An In atom (bonded to 6 O; 3.83 Å from the defect) at an O vacancy (charge 0; the missing O was bonded to 4 In; nearest metals In at 1.9 Å, In at 1.9 Å, In at 2.3 Å, In at 2.4 Å and In at 3.8 Å) in a-In-Zn-O (cation ratio In:Zn = 5:1) was studied in HSE06 on r2SCAN geometries (remark: such values missed their lab check, which had only other elements; a learned potential made the glass; it may ionize in a larger cell), where its ¹¹⁵In nuclear quadrupole coupling constant (C_Q) equals 94 MHz.
an adlayer of CN on Al/Cu-terminated θ-CuAl2(101) (supercell area of 1.41 nm²) was studied in rev-vdW-DF2 (remark: the surface itself rearranges; lies above a mixture of thinner and denser layers in rev-vdW-DF2), where its φ (coverage 2.8 nm⁻²) equals 5.09 eV and its average Bader charge per adsorbate at a coverage of 2.8 nm⁻² equals -0.88 e.
The complex formed by chlorine on the carbon site and nitrogen on the carbon site in 4H-carborundum (4H polytype, charge +1, spin 1/2, on the hexagonal site of C and the hexagonal site of C, about C1 symmetry, nucleus: Si with 4 C at 1.88 to 1.90 Å and 1 Si at 2.64 Å, 2.64 Å from the atom with the most spin) was studied in hybrid DFT (HSE06), where its spin density integrated over the atom's Voronoi cell equals 0.057 electrons, its spin-up minus spin-down s occupation in the atom's PAW sphere equals 0.002 electrons, its l = 1 component of the spin population in the atom's PAW sphere equals 0.003 electrons and its atomic d spin population ρ_d (PAW sphere) equals 0.014 electrons.
A surface Hf atom (bonded to 5 O, and to F of the adsorbate; 0.9 Å below the adsorbate-free surface's top heavy atom; one of 2 alike) beside reacted F2 (split into 2 × F (on Hf)) on bare monoclinic-phase HfO2 (001) substrate (adsorbed at a surface density of 0.95 × 10¹⁴ per cm²) was studied in HSE06 ΔSCF on r2SCAN+rVV10 geometries (remark: its lab check passed, but had no case like this; the surface is metastable, as it has a lower form; its calibration, in a metal, may not carry over; other products may be lower; less sure for a transition metal in a compound), where its Hf 4f7/2 binding energy (referenced to the vacuum level of the adsorbate-free surface, calibrated to one measured line) equals 22.50 eV.
Within rev-vdW-DF2 with HSE06 band edges, gadolinium on the magnesium site in ordered Mg0.75Cd0.25Te [P-43m] (ordered compound, μ_i set to the pure elements) (remark: the guest's 4f shell is frozen; not checked against measurements) is found to have a formation energy ΔE_f with the Fermi level at the center of the bandgap of -0.31 eV and a thermodynamically stable charge state at E_F = E_VBM + E_g/2 of 1 e.
Within r2SCAN on HSE06 geometries, the complex formed by nitrogen on the oxygen site and yttrium on the aluminum site in α-aluminium oxide [R-3c] (spin-1/2 center with charge 0 and roughly C1 symmetry) is found to have a total spin population on the Al atoms of 0.00 electrons, a total spin population on the N atoms of 0.82 electrons, a total spin population on the O atoms of 0.15 electrons and a total spin population on the Y atoms of 0.03 electrons.
Within r2SCAN+rVV10, a loss peak (mostly the wag of CH2 bonded to C and Ir) in the infrared difference spectrum (after less before, reacting groups only, field normal to the surface, 20 cm-1 line width) of the step Et* + H* → C2H6 (earlier: C2H6 dissociates at a bond to H) on bare Ir(111) (1.0 nm² cell) (remark: such values missed their lab check in r2SCAN+rVV10; the product may have lower forms) is found to have a harmonic frequency of 1160 cm^-1.
Within optB88-vdW//rev-vdW-DF2, OH on Si-terminated PtSi(011) (cell axes b < a < c) pre-covered with 15.8 Si/nm² (supercell area of 1.58 nm²) (remark: the same calculation in rev-vdW-DF2 missed its lab check on clean surfaces; the surface itself rearranges; the layer rearranges into a lower form than its reference; the search may have missed a lower arrangement of the layer) is found to have a formation energy referenced to gas-phase H2O and H2 of -1.50 eV and a change in adsorption energy relative to the clean surface (positive = weaker binding) of 0.01 eV.
Within DFT (PBEsol), a free-standing (0001) nanofilm (thickness 1.19 nm) of Co (cobalt metal) [P63/mmc] (6 layers of atoms, upper face decorated with ordered nitrogen adatoms (9.6 nm⁻²), J ∥ [1-100], T = 300 K) (remark: not checked against measurements) is found to have a ballistic conductance normalised to width of 15.4 G₀/nm, a ballistic conductance normalised to cross-sectional area of 1.01 ×10¹⁵ S/m², a ballistic conductance per unit area relative to bulk of 0.925, a conductivity normalised by its bulk value at the same constant τ of 0.675 and a G↑/(G↑ + G↓) in the ballistic limit (↑ = majority spin) of 44 %.
Within TASK on r2SCAN geometries, GaSb:Mg (F-43m, [Mg] = 1.1×10²¹ cm⁻³, 6.25% of the Ga sublattice) (non-SOC calculation, ordered array of charge-neutral dopants, undoped r2SCAN+rVV10 cell parameters) (remark: the same calculation in HSE06 missed its lab check) is found to have a calculated doping-induced band gap change between the host-like band edges of 0.094 eV.
An O atom (neighbours Ga at 1.82 Å (which has 4 O), Ga at 1.93 Å (5 O), Ga at 1.95 Å (5 O)) in amorphous Ga2O3 (defect-free, quenched sample 8, 1 eV broadening, energy scale calibrated to ZnO's measured peak) was studied in r2SCAN with a full core hole (remark: such values missed their lab check; a learned potential made the glass), where its O K-edge absorption onset at a cross section of 0.25 Mb equals 532.55 eV, its intensity-weighted mean energy of the O K-edge absorption (528–548 eV) equals 539.03 eV, its O K-edge XAS peak position (1st of 3 peaks) equals 535.6 eV, its position of the 2nd of 3 oxygen K-edge absorption peaks equals 539.5 eV and its O K-edge absorption peak energy (3rd of 3 peaks) equals 542.6 eV.
A free-standing [100] nanowire (d = 0.83 nm) of Ta2Si (ditantalum silicide) [I4/mcm] (modeled as a periodic Ta14Si7 cell of 21 atoms) was studied in RPBE on rescaled r2SCAN geometries (remark: this method missed its lab check on elements' work functions), where its electron work function equals 3.57 eV.
Within RPBE//rev-vdW-DF2, CH2 on CO/Rh(111) at a precoverage of 9.9 CO/nm² (supercell area of 1.01 nm²) (remark: the same calculation in rev-vdW-DF2 missed its lab check on clean surfaces) is found to have a formation energy referenced to gas-phase CH4 and H2 of 1.88 eV and a change in adsorption energy relative to the clean surface (positive = weaker binding) of 0.69 eV.
Within binary-encounter-Bethe (BEB) theory on G0W0 levels//ωB97X-D3(BJ), gaseous BrCl (name: bromine monochloride) (remark: not checked against measurements) is found to have an electron-impact total ionization cross section (TICS) at 12 eV of 0.250 Å², an electron-impact total ionization cross section (TICS) at 15 eV of 1.19 Å², an electron-impact total ionization cross section (TICS) at 20 eV of 3.15 Å², an electron-impact total ionization cross section (TICS) at 30 eV of 5.57 Å², an electron-impact total ionization cross section (TICS) at 50 eV of 7.35 Å² and an electron-impact total ionization cross section (TICS) at 70 eV of 7.55 Å².
Within RPBE on r2SCAN geometries, Li on Zr's site in ZrSi2 [Cmcm] (rich limits set by the pure elements or spontaneous vacancies, ignoring other compounds) (remark: not checked against measurements) is found to have a heat of solution of bulk lithium at the Zr-rich limit of 2.07 eV and a heat of solution of bulk lithium at the Si-rich limit of 0.41 eV.
Within r2SCAN+rVV10, the band of the rock of NH2 bonded to Si (one mode per cell) at the reacting site before the step N-HfCl2(NH2)* + NH3 → N-HfCl(NH2)2* + HCl (earlier: HfCl4 binds at N-H and loses Cl as HCl, then NH3 replaces the grafted group's Cl with NH2, releasing HCl) on (0001)-oriented β-Si3N4 with 6.0 NH2 and 6.0 NH surface species per nm² (1.5 nm² surface cell) (remark: such values missed their lab check in r2SCAN+rVV10; less sure, as it couples to atoms that were held) is found to have a harmonic frequency of 897 cm^-1 and a harmonic vibrational frequency upon H-to-D isotopic substitution of 710 cm^-1.